Simulation summary

Calculations on bismuth technetium oxide (Bi2Tc2O7) (I-42d) with r2SCAN yield a net magnetic moment of 0.00 μB per atom.

Calculations on Bi2CuInO6 (P-1) with HSE06+D3 yield a theoretical band gap of 1.01 eV.

With r2SCAN, we obtain for Ge3O5 (Pmn21) a volume of 11.1 Å³ per atom.

Calculations on K3SmSb2 (Ia-3) with r2SCAN+rVV10 (remark: 4f moments left out) yield a net magnetic moment of 0.00 μB per atom.

With r2SCAN+rVV10, we obtain for Ge2S5 (P-42_1c) (no spin) a volume of 25.2 Å³ per atom.

Calculations on francium dysprosium aluminum oxide (FrDy2AlO5) (R-3c) with r2SCAN (remark: 4f moments left out) yield a net magnetic moment of 0.00 μB per atom.

Calculations on Pr2CoO4 (Cmce) (u: 6.0, double counting: following, kelvin: 600) with PBEsol+DMFT at 600 K with U = 6 eV (remark: 4f levels left out) yield a magnetic ions' share of the states at the poorer edge of the gap by DMFT, taken as 0 if there is no gap or a wide band sets it of 56 %.

Calculations on bismuth vanadium oxide (BiVO4) (P-43m) with r2SCAN yield a net magnetic moment of 0.00 μB per atom.

Calculations on copper iron rhodium oxide (CuFeRh2O5) (R3m) with r2SCAN+U yield a density of 6.61 g/cm³ and an energy above competing phases of 27 meV/atom.

With r2SCAN, we obtain for intermetallic VWNi2 (Pm) (remark: the magnetic order is undecided) a net magnetic moment of 0.00 μB per atom.

With the learned potential PET-OMATPES, at its own relaxed structure and not DFT's, we obtain for chromium silicide (Cr2Si) (P4_2/mnm) a volume in a learned potential, at its own relaxed structure of 11.93 Å³ per atom, a formation energy in a learned potential, at its own relaxed structures of -0.230 eV per atom and an energy above rivals in a learned potential, at its own relaxed structures of 103 meV per atom.

With r2SCAN+U, we obtain for Fe2TiO5 (C2/c) a formation energy of -2.27 eV per atom. Experiment gives Fe2TiO5 (pseudobrookite, Cmcm) a formation enthalpy of -1753.5 kJ/mol (298 K).

With r2SCAN, we obtain for Co6Ag3C (Fmmm) a volume of 12.8 Å³ per atom.

With r2SCAN, we obtain for NaHF2 (R-3m) a shear modulus of 10 GPa and a Young's modulus of 28 GPa.

Calculations on the (0001) surface of VSiO3 (R-3) with r2SCAN yield a surface energy of 1.42 J/m².

With r2SCAN+rVV10, we obtain for TeSe2 (P-3m1) a volume of 27.4 Å³ per atom.

With r2SCAN, we obtain for intermetallic MoMnCo2 (P3m1) a formation energy of 0.08 eV per atom.

With PBEsol+DMFT at 600 K, we obtain for VBaSi2O6 (I4/m) (double counting: following, bands: pbesol, kelvin: 600) a share of one kind of magnetic ion in the states at the poorer edge of the gap by DMFT of 0.00 %.

Calculations on hafnium ruthenium tantalum oxide (HfRuTaO7) (P2_1/c) with r2SCAN+rVV10 yield a density of 9.21 g/cm³, an energy above competing phases of 21 meV/atom and a cohesive energy of 6.78 eV/atom.

Calculations on cobalt silicide (Co3Si) (Fm-3m) with r2SCAN yield a formation energy of -0.24 eV per atom.

With r2SCAN, we obtain for Zn3PtO5 (Pmn21) a net magnetic moment of 0.00 μB per atom.

With r2SCAN, we obtain for aluminum germanide (Al2Ge) (Imma) a net magnetic moment of 0.00 μB per atom.

With r2SCAN, we obtain for intermetallic TcMn2Fe (Pmmm) a theoretical band gap of 0.00 eV.

With r2SCAN, we obtain for VMnH4 (I41/amd) a bulk modulus of 102 GPa.